DFT results

## Hf(NH₃)(a) → Hf(a) + NH₃(a) on the (100) face of HfN exposing both Hf and N
r2SCAN+rVV10//rev-vdW-DF2 results
remark: the same calculation in rev-vdW-DF2 missed its lab check; the program warned about an electronic state
activation energy (Ea) relative to the adsorbed reactant state: 0.65 eV

## SiHF₃* → SiF₃* + H* step on ruthenium/silicon-terminated CsCl-type RuSi(110)
rev-vdW-DF2 results
remark: this method missed its lab check; a pose with a barely broken bond is lower; the path may rise further; it probably has a faster way to split; only an estimate, as no saddle converged
activation energy (Ea) relative to the adsorbed reactant state: 0.04 eV

## SiH₃(a) → SiH₂(a) + H(a) on CoSi(100)-Co/Si
r2SCAN+rVV10//rev-vdW-DF2 results
remark: the same calculation in rev-vdW-DF2 missed its lab check; the slab's lower magnetic state isn't used
activation energy (Ea) relative to the adsorbed reactant state: 0.16 eV

## dissociation of adsorbed CH₃NCNCH₃ into CH₃NCNCH₂* and H* on Si-terminated CoSi₂(111)
r2SCAN+rVV10//rev-vdW-DF2 results
remark: the same calculation in rev-vdW-DF2 missed its lab check
activation energy (Ea) relative to the adsorbed reactant state: 1.66 eV
ETS − E(gas-phase reactant): -1.16 eV

## cleavage of hydrogen from surface-bound CH₂C(CH₂)NH₂, with CH₂C(CH₂)NH and H both staying adsorbed, on θ-CuAl₂(001) terminated by aluminum
optB88-vdW//rev-vdW-DF2 results
remark: the same calculation in rev-vdW-DF2 missed its lab check
activation energy (Ea) relative to the adsorbed reactant state: 0.99 eV

## Al–acac cleavage in Al(N(CH₃)₂)2(acac)* yielding Al(N(CH₃)₂)2* + acac* on the Al/Ni-terminated NiAl(110) slab, acac: acetylacetonate
rev-vdW-DF2 results
remark: this method missed its lab check; the saddle has no imaginary mode on a rigid slab; the barrier may be too low, as DFT didn't follow the whole path; the saddle is mainly another motion than the bond's breaking
activation energy (Ea) relative to the adsorbed reactant state: 1.20 eV
ETS − E(gas-phase reactant): -0.87 eV

## Mo(C₆H₆)₂(ads) → Mo(C₆H₆)(ads) + C₆H₆(ads) on H-covered Mo(110), initial H coverage 11.4 atoms nm⁻², 1.75 nm² cell
rev-vdW-DF2 results
remark: this method missed its lab check on clean surfaces' barriers; DFT didn't follow the whole path
activation energy (Ea) relative to the adsorbed reactant state: 1.13 eV

## CCHCHCHCCHCHC(ads) → CCHCHCHC(ads) + CHCHC(ads) on I-covered Rh(111), initial I coverage 3.0 atoms nm⁻², 1.01 nm² cell
r2SCAN+rVV10//rev-vdW-DF2 results
remark: the same calculation in rev-vdW-DF2 missed its lab check on clean surfaces' barriers; the slab's lower magnetic state isn't used
activation energy (Ea) relative to the adsorbed reactant state: 1.26 eV
reverse barrier referenced to the products adsorbed separately: 1.60 eV
change in apparent activation energy relative to the clean surface, both measured from the gas phase: 0.77 eV

## dissociation of SiCl₃N(C(CH₃)(NCH₃))(CH₃)* into SiCl₂N(C(CH₃)(NCH₃))(CH₃)* and Cl* on Ni/Si-terminated NiSi(111)
optB88-vdW//rev-vdW-DF2 results
remark: the same calculation in rev-vdW-DF2 missed its lab check; a lower, chelated state may have been missed
activation energy (Ea) relative to the adsorbed reactant state: 0.80 eV

## the reaction RuCp2* → Ru(cyclo[CCHCHCHCH])(Cp)* + H* on Al-terminated RuAl(100)
rev-vdW-DF2 results
remark: this method missed its lab check; the barrier may be too low, as DFT didn't follow the whole path
activation energy (Ea) relative to the adsorbed reactant state: 0.97 eV
ETS − E(gas-phase reactant): 0.41 eV

## HCN* dissociation to CH* + N* at the (111) surface of nickel
optB88-vdW//rev-vdW-DF2 results
remark: the same calculation in rev-vdW-DF2 missed its lab check
activation energy (Ea) relative to the adsorbed reactant state: 1.23 eV
ETS − E(gas-phase reactant): -0.32 eV

## the reaction Al(C2H5)(acac)* → Al(C2H5)* + acac* on Al/Rh-terminated RhAl(110), acac: acetylacetonate
r2SCAN+rVV10//rev-vdW-DF2 results
remark: the same calculation in rev-vdW-DF2 missed its lab check; the surface itself rearranges; DFT didn't follow the whole path
activation energy (Ea) relative to the adsorbed reactant state: 1.42 eV

## reaction Al(C2H5)2(Cp)* → Al(C2H5)2* + (Cp)* on Al-terminated Al3Ti(110)
rev-vdW-DF2 results
remark: this method missed its lab check; the barrier may be far too high, as the path may not begin at the reactant's lowest pose; DFT didn't follow the whole path
activation energy (Ea) relative to the adsorbed reactant state: 0.56 eV
ETS − E(gas-phase reactant): -0.55 eV

## Ta(CH₃O)₂(a) → Ta(CH₃O)(a) + CH₃O(a) at the Al-terminated Al₃Ta(110) surface
optB88-vdW//rev-vdW-DF2 results
remark: the same calculation in rev-vdW-DF2 missed its lab check; the saddle has no imaginary mode on a rigid slab; an earlier saddle may be higher
activation energy (Ea) relative to the adsorbed reactant state: 0.61 eV

## SiClI* dissociation to SiI* + Cl* over Si-terminated TiSi(210) (lattice constants b < c < a)
optB88-vdW//rev-vdW-DF2 results
remark: the same calculation in rev-vdW-DF2 missed its lab check
activation energy (Ea) relative to the adsorbed reactant state: 0.16 eV

## the reaction AlF2I* → AlFI* + F* on Al/Co-terminated CoAl(110)
rev-vdW-DF2 results
remark: this method missed its lab check; a pose with a barely broken bond is lower
activation energy (Ea) relative to the adsorbed reactant state: 0.62 eV

## dissociation of BHN(C(CH₃)(NCH₃))(CH₃)* into BN(C(CH₃)(NCH₃))(CH₃)* and H* on Ir(111)
r2SCAN+rVV10//rev-vdW-DF2 results
remark: the same calculation in rev-vdW-DF2 missed its lab check; the top lies below the separated reactants or products
activation energy (Ea) relative to the adsorbed reactant state: -0.01 eV

## reaction SiCl2I* → SiClI* + Cl* on Si-terminated ZrSi2(021) (axes c < a < b)
optB88-vdW//rev-vdW-DF2 results
remark: the same calculation in rev-vdW-DF2 missed its lab check; the barrier may be too low, as DFT didn't follow the whole path
activation energy (Ea) relative to the adsorbed reactant state: 0.29 eV

## CH₂C(CH)CH₂_ads → CH₂C(C)CH₂_ads + H_ads on silicon-terminated tetragonal MoSi₂(112)
RPBE//rev-vdW-DF2 results
activation energy (Ea) relative to the adsorbed reactant state: 1.13 eV

## cleavage of adsorbed N₂H₄ into 2 surface-bound NH₂ fragments on the (0001) surface of ruthenium already carrying 1.9 acetylacetonate groups per square nanometer, 1.59 nm² cell, acac: acetylacetonate
r2SCAN+rVV10//rev-vdW-DF2 results
remark: the same calculation in rev-vdW-DF2 missed its lab check on clean surfaces' barriers
activation energy (Ea) relative to the adsorbed reactant state: 0.76 eV
reverse barrier referenced to the products adsorbed separately: 1.86 eV

## surface reaction Ti(NH₃)Br₄_ads → TiBr₄_ads + NH₃_ads at the N/Ti-terminated (100) surface of TiN
rev-vdW-DF2 results
remark: this method missed its lab check; only an estimate, as no saddle converged
activation energy (Ea) relative to the adsorbed reactant state: 0.80 eV

## reaction (Cp)* → cyclo[CCHCHCHCH]* + H* on Ni-terminated δ-Ni2Si(100) (axes b < a < c)
r2SCAN+rVV10//rev-vdW-DF2 results
remark: the same calculation in rev-vdW-DF2 missed its lab check
activation energy (Ea) relative to the adsorbed reactant state: 0.87 eV

## BN* ⟶ B* + N* dissociation on the Si-terminated (111) facet of TiSi₂ (C54 phase)
optB88-vdW//rev-vdW-DF2 results
remark: the same calculation in rev-vdW-DF2 missed its lab check; the surface itself rearranges; the barrier may be too low, as DFT didn't follow the whole path
activation energy (Ea) relative to the adsorbed reactant state: 1.28 eV

## the reaction Ta(NH3)F2* → TaF2* + NH3* on N-terminated ε-TaN(10-11)
RPBE//rev-vdW-DF2 results
remark: the barrier may be too low, as DFT didn't follow the whole path
activation energy (Ea) relative to the adsorbed reactant state: 0.46 eV